First-principles data

B1 H6 Li2 N1 (space group R-3, No. 148), (11-20) face, H-terminated, with 2 H and Li beneath, from the bulk band edges
functional: hybrid DFT (HSE06)
electron affinity: 0.95 eV